First-principles data

1. PtAuAg<sub>2</sub> (Pmm2), neutral silver vacancy defect (Vac<sub>Ag</sub>) (next to 6 Ag, 4 Au and 2 Pt), 32-atom simulation cell: vdW-DF3-opt2 electronic density of states near the Fermi level (within about 0.4 eV) 0.406 states/eV per atom
2. Pt<sub>3</sub>Pd(0001) surface (P6<sub>3</sub>/mmc), d<sub>slab</sub> = 4.6 Å: HSE06 hybrid DFT calculated energy gap 0.0 eV
3. LaAgOSe (P4/nmm), neutral La vacancy, 32-atom cell, from the pure elements: r²SCAN+rVV10 E<sub>form</sub> 11.1 eV
4. BaGa (I4/mmm): HSE06 hybrid DFT (remark: doubtful: it includes the strain energy of another functional's geometry) ΔH<sub>f</sub> -0.4 eV atom⁻¹